Formula & Case & Theory & Remark & min E$_{seg}$ vs. substitutional solute in bulk NiSi (E$_{seg}$ < 0: segregation favored) [eV] \\
\hline
Cu substituting for Ni at the (101) twin boundary in MnP-type NiSi & one solute atom per 1.01 nm² & r2SCAN & not checked against measurements & -0.51 \\